Simulation summary

the gas-phase reaction MoCl5(NiPr2) → MoCl5 + NiPr2 was studied in a collision-limit estimate on r2SCAN-D4//PBE0-D3(BJ) (remark: not checked against measurements; the program warned about an electronic state), where its log10 of the upper-bound first-order rate constant (s⁻¹) in the high-pressure limit at 200 °C equals 7.4, its log10 of the upper-bound first-order rate constant (s⁻¹) in the high-pressure limit at 300 °C equals 9.6 and its log10 of the upper-bound first-order rate constant (s⁻¹) in the high-pressure limit at 400 °C equals 11.2.
the gas-phase reaction IrCp(CO)(NH3) → IrCp(CO) + NH3 was studied in a collision-limit estimate on ωB97M-V//PBE0-D3(BJ) (remark: not checked against measurements; a ground state's spin is unsure), where its log10 of the upper-bound first-order rate constant (s⁻¹) in the high-pressure limit at 200 °C equals 2.1, its log10 of the upper-bound first-order rate constant (s⁻¹) in the high-pressure limit at 300 °C equals 4.9 and its log10 of the upper-bound first-order rate constant (s⁻¹) in the high-pressure limit at 400 °C equals 6.9.
Within a collision-limit estimate on PBE0-D3(BJ), the gas-phase reaction Zr(MeCp)H3 → Zr(MeCp)H2 + H (remark: not checked against measurements) is found to have a log10 of the upper-bound first-order rate constant (s⁻¹) in the high-pressure limit at 200 °C of -15.4, a log10 of the upper-bound first-order rate constant (s⁻¹) in the high-pressure limit at 300 °C of -9.7 and a log10 of the upper-bound first-order rate constant (s⁻¹) in the high-pressure limit at 400 °C of -5.7.
Within a collision-limit estimate on CCSD(T)//PBE0-D3(BJ), the gas-phase reaction [Ga(NEt2)]2 → 2 Ga(NEt2) (remark: not checked against measurements) is found to have a log10 of the upper-bound first-order rate constant (s⁻¹) in the high-pressure limit at 200 °C of 9.6, a log10 of the upper-bound first-order rate constant (s⁻¹) in the high-pressure limit at 300 °C of 11.3 and a log10 of the upper-bound first-order rate constant (s⁻¹) in the high-pressure limit at 400 °C of 12.4.